Formula	Symmetry	Case	Method	Remark	Binding energy (positive if they attract) [eV]
copper (Cu)	Fm-3m, #225	Ti_Cu–S_Cu defect pair, 108-site cell, d$_{pair}$ = 2.40 Å, site-to-site distance 2.53 Å, 4 host neighbors in common	DFT (r2SCAN)	this method missed its lab check on indium's pairs in Cu and Ag	0.359